DFT results

Crystal, Space group, Case, Theory, Remark, Result
W5MnB18, P3m1, -, DFT (r2SCAN), -, bulk modulus B 277 GPa
CaMgZnP2, #156, -, "the study of doping limits (r²SCAN, against HSE06's band edges)", -, "lowest Fermi level attainable by p-type doping, referenced to the VBM -0.29 eV; E_CBM − E_pin for n-type doping 0.25 eV"
Rb2LiTlCl6, #225, -, hybrid DFT (HSE06), -, computed smallest valence-to-conduction band separation at the same k-point 2.93 eV
beta-LaYbS3, -, (130)-oriented surface, r²SCAN+rVV10, -, surface energy per unit area 0.78 J m⁻²
AgSbSeO2F6, P21/c, -, DFT (r2SCAN), -, density ρ 4.42 g/cm³; formation energy with respect to competing phases 31 meV atom⁻¹; cohesive energy of the solid 3.50 eV atom⁻¹
HgCd3Se4, #215, -, HSE06+D3, -, magnetic moment per atom 0.00 Bohr magnetons per atom
CuMnTe4, #14, -, r²SCAN+rVV10, -, volume 25.4 Å³ per atom
Pd3Te8, #148, (10-11)-oriented surface, r²SCAN+rVV10, -, surface energy per unit area 0.52 J m⁻²
Ti4MoCo3, P4/mmm, -, DFT (r2SCAN), -, density ρ 6.90 g/cm³; formation energy with respect to competing phases 30 meV atom⁻¹; cohesive energy of the solid 5.12 eV atom⁻¹; DOS at EF 0.66 per eV per atom
Ni3GeS, #26, -, DFT (r2SCAN), -, volume 13.5 Å³ per atom
KLi2BO3, Pmmn, -, hybrid DFT (HSE06), -, computed smallest valence-to-conduction band separation at the same k-point 6.00 eV
Bi2Ru2O7, Fd-3m, -, DFT (PBEsol), -, magnetic moment per atom 0.00 Bohr magnetons per atom
Bi10Se3, #166, (0001)-oriented surface, r²SCAN+rVV10, -, work function 4.16 eV
SbAsS3, #62, -, "an optimally tuned hybrid (PBE-based, with a spin-orbit correction)", -, min. direct gap minus Eg (optimally tuned hybrid DFT) 0.15 eV
Pd8Si2P, #12, -, DFT (r2SCAN), -, density ρ 9.87 g/cm³; formation energy with respect to competing phases 16 meV atom⁻¹; cohesive energy of the solid 4.71 eV atom⁻¹; DOS at EF 0.30 per eV per atom
Zr3GeSi, Cmmm, (120) surface, DFT (r2SCAN), -, work function 3.82 eV
Zn4B6O13, #217, -, "py-sc-fermi, on r²SCAN's energies with HSE06's band edges", for the dopant alone, depth of EF below the CBM at room temperature 1.77 eV
In4Se3S, #194, -, DFT (r2SCAN), -, high-frequency dielectric constant ε∞ (r2SCAN) 6.83
CsK2ScV2O8, P-3m1, -, hybrid DFT (HSE06), -, computed smallest valence-to-conduction band separation at the same k-point 4.83 eV
o-Zr3N4, -, (201)-oriented surface, DFT (r2SCAN), may be polar, surface energy per unit area 1.92 J m⁻²
hexagonal perovskite Ba5Ta4O15, -, -, DFT (LDA), -, Eb (hydrogenic donor) 37.1 meV; effective Bohr radius of a hydrogenic donor 5.89 angstrom; static relative permittivity εr screening a point charge 32.8
Zr3Fe4Si4, #71, (015)-oriented surface, DFT (r2SCAN), -, work function 4.02 eV
Ba3Er2O5Cl2, I4/mmm, (001) surface, DFT (r2SCAN), 4f levels left out, semi-local DFT electron affinity (EA) 1.52 eV; ionization energy (IE) calculated with a semilocal XC functional 5.75 eV
Ti3Ta2MoB4, #38, (013)-oriented surface, DFT (r2SCAN), -, surface energy per unit area 3.01 J m⁻²
SrAlSiN3, Cc, -, hybrid DFT (HSE06), -, volume 12.2 Å³ per atom
CaCuSb, #194, -, r²SCAN+rVV10, -, ΔEf -0.79 eV atom⁻¹
SrTi7Al24, P4/mmm, dilute Sr solute, DFT (r2SCAN), -, dopant solution energy 2.30 eV; dissolution energy per dopant atom at saturation 3.40 eV; solute misfit volume ΔV 22.8 Å^3
AgCuZnSnTe4, I-4, (103) surface, r²SCAN+rVV10, -, surface energy per unit area 0.51 J m⁻²
LaAl2Si2, #164, -, r²SCAN+rVV10, -, Wulff shape elongation 1; Wulff shape flatness 1.026; ⟨γ⟩_Wulff 1.01 J m⁻²; formation energy E_f of 5 nm NPs -0.282 eV atom⁻¹; sphericity of the equilibrium crystal shape 0.92
Co2PdTa4Se12, #12, -, r²SCAN+rVV10, -, magnetic moment per atom 0.00 Bohr magnetons per atom
GaGe2Sb, #122, H interstitial (H_i), "the study of a defect (r²SCAN+rVV10, against HSE06's band edges)", -, mid-gap defect formation energy in the most favourable chemical-potential limit 1.67 eV
Ca3MoO6, #14, neutral O monovacancy (V_O), DFT (r2SCAN), unsure, total magnetic moment difference (cell with one vacancy minus perfect cell) 0.00 μ_B